In-Ga-Zn oxide (amorphous, 2:1:3 metal atomic ratio), Zn atom (bonded to 5 O at 1.92 to 2.19 Å), quenched, defect-free, sample ID 1 by HSE06 on r²SCAN geometries (remark: such values missed their lab check; a learned potential made the glass) → C_Q(⁶⁷Zn) -28.7 MHz
In-Ga-Zn oxide (amorphous, 2:2:1 metal atomic ratio), Zn atom (bonded to 4 O at 1.86 to 2.19 Å), quenched, defect-free, sample ID 1 by LAK on r²SCAN geometries (remark: such values missed their lab check; a learned potential made the glass) → C_Q(⁶⁷Zn) 38.4 MHz
amorphous In-Ga-Zn oxide (In:Ga:Zn = 4:2:3), Zn atom (bonded to 4 O at 1.92 to 2.07 Å), defect-free, quenched sample 5 by HSE06 on r²SCAN geometries (remark: such values missed their lab check; a learned potential made the glass) → C_Q(⁶⁷Zn) -25.5 MHz
amorphous gallium-zinc oxide (1:2 Ga:Zn), Zn atom (bonded to 4 O; 3.39 Å from the defect) at an O vacancy (charge 0; the missing O was bonded to 2 Ga and 1 Zn; nearest metals Ga at 1.6 Å, Ga at 1.6 Å, Zn at 2.9 Å, Zn at 3.4 Å and Zn at 3.4 Å) by LAK on r²SCAN geometries (remark: such values missed their lab check; a learned potential made the glass; includes a lasting rearrangement of the glass) → C_Q(⁶⁷Zn) 17.5 MHz
amorphous In-Ga-Zn oxide (In:Ga:Zn = 1:3:6), Zn atom (bonded to 4 O at 1.93 to 2.24 Å), defect-free, quenched sample 1 by r²SCAN with semicore states (remark: such values missed their lab check; a learned potential made the glass) → C_Q(⁶⁷Zn) 37.6 MHz
In-Ga-Zn oxide (amorphous, 1:1:2 metal atomic ratio), Zn atom (bonded to 4 O at 1.92 to 2.09 Å), quenched, defect-free, sample ID 5 by DFT (r2SCAN) (remark: such values missed their lab check; a learned potential made the glass; the sign means little, as η is near 1) → C_Q(⁶⁷Zn) -14.1 MHz, η_Q 0.93
amorphous gallium-zinc oxide (1:5 Ga:Zn), Zn atom (bonded to 4 O at 1.91 to 2.04 Å), quenched, defect-free, sample ID 2 by LAK on r²SCAN geometries (remark: such values missed their lab check; a learned potential made the glass) → C_Q(⁶⁷Zn) 23.9 MHz
amorphous In-Ga-Zn oxide (In:Ga:Zn = 1:3:2), Zn atom (bonded to 4 O; 3.99 Å from the defect) at an O vacancy holding one H (charge -1; as H on metal; the missing O was bonded to 3 Ga and 1 Zn; nearest metals Ga at 2.0 Å, Ga at 2.2 Å, Ga at 2.4 Å, Zn at 2.4 Å and Ga at 3.0 Å) by LAK on r²SCAN geometries (remark: such values missed their lab check; a learned potential made the glass; it may ionize in a larger cell; metals trap two of the electrons, and in HSE06 such forms are almost never as stable as charge +1; includes a lasting rearrangement of the glass) → C_Q(⁶⁷Zn) 24.3 MHz
In-Ga-Zn oxide (amorphous, 3:1:2 metal atomic ratio), Zn atom (bonded to 5 O; to 4 O without the defect; 2.54 Å from the defect) at interstitial H (charge +1; as a hydroxyl; nearest metals Zn at 2.3 Å, Zn at 2.3 Å, Zn at 2.5 Å, In at 2.6 Å and In at 2.7 Å) by DFT (r2SCAN) (remark: such values missed their lab check; a learned potential made the glass) → C_Q(⁶⁷Zn) -16.0 MHz, η_Q 0.26
a-InGaZnO4 model prepared by cooling at 270 K/ps, Zn atom (bonded to 4 O; to 5 O without the defect; 3.91 Å from the defect) at an O vacancy (charge 0; the missing O was bonded to 1 In, 1 Ga and 2 Zn; nearest metals Zn at 1.8 Å, Ga at 1.9 Å, In at 2.0 Å, Zn at 2.5 Å and Zn at 3.7 Å) by LAK on r²SCAN geometries (remark: such values missed their lab check; a learned potential made the glass) → C_Q(⁶⁷Zn) 28.1 MHz
amorphous indium-zinc oxide (1:5 In:Zn), Zn atom (bonded to 4 O at 1.92 to 2.13 Å) (the higher in coupling of 2 such), quenched, defect-free, sample ID 2 by LAK on r²SCAN geometries (remark: such values missed their lab check; a learned potential made the glass) → C_Q(⁶⁷Zn) 29.2 MHz
amorphous In-Zn oxide (In:Zn = 1:2), Zn atom (bonded to 4 O at 1.92 to 2.10 Å), defect-free, quenched sample 2 by HSE06 on r²SCAN geometries (remark: such values missed their lab check; a learned potential made the glass) → C_Q(⁶⁷Zn) 25.7 MHz